DFT results

crystal, symmetry, system, method, remark, result
tetragonal Hf6VCN6, I4/mmm, "F dopant on a N site (F_{N}) (site 1 of 3), F doping level: 16.7%", SCAN, -, density of states within about 0.4 eV of the Fermi level 0.337 states/eV per atom
M-yttrium orthotantalate, -, "Na dopant on an Y site (Na_{Y}), 1 of 4 replaced", DFT-r2SCAN, -, net spin moment of the cell 2 μB; largest spin moment on one atom 0.472 μB
hexagonal ScZr3In3, P6_3/m, "(0001) face, slab thickness = 12.2 Å", MS-PBEl, doubtful: it includes the strain energy of another functional's geometry, surface energy 1.2 J/m²
orthorhombic Cu3SbSe4, Pmn2_1, "neutral Sb vacancy (V_{Sb}), supercell size: 32 atoms", DFT-r2SCAN, -, density of states within about 0.4 eV of the Fermi level 0.577 states/eV per atom
tetragonal La8RhGe5, I-4, "neutral N interstitial (N_{i}), supercell size: 28 atoms", DFT-HSE06, -, density of states within about 0.4 eV of the Fermi level 0.287 states/eV per atom
tetragonal ZrWN, P4/nmm, "neutral Zr vacancy (V_{Zr}), supercell size: 24 atoms", r2SCAN+D3(BJ)-ATM, -, density of states within about 0.4 eV of the Fermi level 0.745 states/eV per atom
monoclinic W4S6TeSe, Pm, -, PET-MAD-S 1.6+D3(BJ) (machine-learned potential), -, shear modulus (Hill average) 36.39 GPa; Young's modulus (Hill average) 90.88 GPa; highest zone-centre vibration of the computed cell 423.9 cm⁻¹; energy of mixing from W2S3Te and W2S3Se in the R3m structure -3.988 meV/atom; Poisson's ratio (Hill average) 0.249
monoclinic SnGe2Si13, Cm, -, N12, -, computed widest gap near the Fermi level 0.265 eV; computed gap between filled and empty levels 0.265 eV